Simulation summary

the gas-phase dissociative electron attachment e⁻ + MoCp(allyl) → Mo(allyl) + Cp⁻ was studied in ωB97M-V//ωB97X-D3(BJ) (remark: not checked against measurements; a ground state's spin is unsure), where its minimum energy thermochemically required for the reaction at 0 K equals 2.58 eV. the reaction between adsorbed Al(CH3CH(CH2)CH3)3 and adsorbed Ta(CH3)3Cl2 yielding Al(CH3CH(CH2)CH3)3Cl and Ta(CH3)3Cl adsorbates on aluminum-terminated Al3Ta(110) was studied in harmonic transition-state theory on rev-vdW-DF2 (remark: this method missed its lab check on barriers; an adsorbed state has a lower form, perhaps behind a barrier; a lower minimum lies just before the saddle), where its log10 of the forward rate coefficient in s⁻¹ per surface site at 200 °C, for unit coverages of the reactants equals 13.0, its log10 of the forward rate coefficient in s⁻¹ per surface site at 300 °C, for unit coverages of the reactants equals 13.1 and its log10 of the forward rate coefficient in s⁻¹ per surface site at 400 °C, for unit coverages of the reactants equals 13.1. Within rev-vdW-DF2//r2SCAN+rVV10, SnI4 adsorbed on α-cristobalite SiO2(101) with 4.9 single silanols per nm² (coverage 0.61 per nm², intact) (remark: the same calculation in r2SCAN+rVV10 missed its lab check) is found to have an E_ads (negative for stable adsorption) of -0.59 eV. An O atom (of a hydroxyl; neighbours Ga at 2.00 Å (which has 3 O), Ga at 2.03 Å (5 O); H at 0.967 Å; 0.97 Å from the defect) at interstitial H (charge -1; as a hydroxyl; nearest metals Ga at 2.5 Å, Ga at 2.5 Å, Zn at 2.6 Å, Zn at 2.7 Å and Ga at 3.1 Å) in amorphous Ga-Zn-O with Ga:Zn = 2:1 was studied in r²SCAN (remark: such values missed their lab check; a learned potential made the glass; metals trap two of the electrons, and in HSE06 such forms are almost never as stable as charge +1; includes a lasting rearrangement of the glass; the sign means little, as η is near 1), where its oxygen-17 quadrupolar coupling C_Q equals -6.35 MHz and its EFG tensor asymmetry equals 0.94. An O atom (neighbours Zn at 1.90 Å (which has 4 O), In at 2.02 Å (4 O), In at 2.18 Å (6 O); 2.43 Å from the defect) at interstitial H (charge 0; as H on metal; nearest metals Zn at 1.8 Å, In at 2.4 Å, Zn at 2.6 Å, In at 2.7 Å and Zn at 2.8 Å) in a-InGaZnO4 at a low density of 5.24 g/cm³ was studied in HSE06 on r2SCAN geometries (remark: a learned potential made the glass; the structure isn't a minimum in HSE06; this form is never the stable one in HSE06), where its s-projected atomic spin population (PAW sphere) equals 0.003 electrons and its p component of the local spin magnetization in the PAW sphere equals 0.154 electrons. the reaction SiBr* → Br* + Si* on Si-terminated TaSi2(10-12) was studied in harmonic transition-state theory on RPBE//rev-vdW-DF2 (remark: the saddle has no imaginary mode on a rigid slab; an earlier saddle may be higher), where its log10(k_f/s⁻¹) at 200 °C equals 4.5, its log10(k_f/s⁻¹) at 300 °C equals 5.9, its log10(k_f/s⁻¹) at 400 °C equals 6.9 and its 300 °C reverse rate constant per site at unit coverages, log10(k/s⁻¹) equals 5.6. Within HSE06, P substituting for Si adjacent to interstitial H in beta-silicon nitride (lowest formation energy configuration for each q) (remark: the pair may not be bound; not checked against measurements) is found to have a thermodynamic transition level ε(+2/0) relative to the valence band maximum at a hydrostatic volumetric strain of -1.5% of 2.335 eV, a thermodynamic transition level ε(+2/0) relative to the valence band maximum at a hydrostatic volumetric strain of +1.5% of 2.265 eV, a (+2/0) charge transition level above the VBM at -2% biaxial strain in the (001) plane of 2.453 eV, a (+2/0) charge transition level above the VBM at +2% biaxial strain in the (001) plane of 2.126 eV, a CTL (+2/0) from the valence band edge at -1% strain, [100] uniaxial loading, most favourable orientation of 2.313 eV and a CTL (+2/0) from the valence band edge at +1% strain, [100] uniaxial loading, most favourable orientation of 2.277 eV. cyclic C(CH3)CH2CH2CH2CH adsorbed on the Ru(0001) surface was studied in detailed balance with unit sticking on r2SCAN+rVV10//rev-vdW-DF2 (remark: the same calculation in rev-vdW-DF2 missed its lab check on binding energies), where its common logarithm of the desorption rate coefficient k_des in s⁻¹ at 200 °C equals -2.2, its common logarithm of the desorption rate coefficient k_des in s⁻¹ at 300 °C equals 1.4 and its common logarithm of the desorption rate coefficient k_des in s⁻¹ at 400 °C equals 3.8. Within r2SCAN+rVV10, AlHMe2 adsorbed on hydroxylated monoclinic HfO2(-111), with 2.3 terminal OH and 2.3 bridging OH per nm² (coverage 0.76 per nm², intact) (remark: not checked against measurements; counts from the monomer, though the vapour can be largely dimers; a bond of the surface opens) is found to have an E_ads (negative for stable adsorption) of -2.74 eV. the WOCl2⁺ + O + 2e⁻ channel in electron ionization of gaseous WO2Cl2 was studied in ωB97M-V//ωB97X-D3(BJ) (remark: not checked against measurements), where its minimum energy thermochemically required for the reaction at 0 K equals 15.64 eV. Within r2SCAN with spin–orbit coupling, cubic Pd5Cu5B2 (F-43m) (structure optimized with r2SCAN) is found to have a ⟨v_F⟩ of 4.35 ×10⁵ m/s. Interstitial N in wurtzite ZnO (P63mc) (net spin 0 μB at charge +3 and 1 μB at charge +2) was studied in HISS (remark: the same atoms are lower as another defect; one charge is never the lowest (negative U); this method missed its lab check), where its transition level ε(+3/+2) measured from the VBM equals 1.06 eV and its transition level ε(+3/+2) measured down from the CBM equals 2.40 eV. the gas-phase dissociation ZnMe(OMe)⁻ → ZnMe⁻ + OCH3 was studied in ωB97M-V//ωB97X-D3(BJ) (remark: not checked against measurements; the ion is at best metastable), where its E_diss at 0 K equals 2.69 eV. An O atom (bonded to 3 In; 3.93 Å from the defect) at interstitial H (charge -1; as H on metal; nearest metals In at 1.9 Å, In at 2.0 Å, In at 2.9 Å, In at 3.0 Å and In at 3.2 Å) in amorphous In2O3 was studied in LAK on r2SCAN geometries (remark: such values missed their lab check; a learned potential made the glass; usually not the lowest form at this charge), where its oxygen-17 quadrupolar coupling C_Q equals 4.76 MHz. perovskite SrTiO3:Al,Ta (1 Al_Ti + 1 Ta_Ti per 8 f.u.) (configuration: lowest-energy found, stress: none, space group: Pm, axes: pseudocubic (a ≤ b ≤ c)) was studied in PBEsol (remark: not checked against measurements; omits the quantum motion that keeps real SrTiO3 non-polar; includes local shifts around the defects), where its average polar displacement of Ti along a equals 0.032 Å, its average polar shift of Ti in the b direction equals 0.034 Å and its site-averaged Ti polar displacement δ_c equals 0.000 Å. Within optB88-vdW//rev-vdW-DF2, MoO(H2O)(NH2) adsorbed on Mo/N-terminated β-Mo2N(001) (remark: the same calculation in rev-vdW-DF2 missed its lab check) is found to have a ΔE_f [Mo(s), NH3(g), H2O(g), H2(g) reference] of -2.78 eV.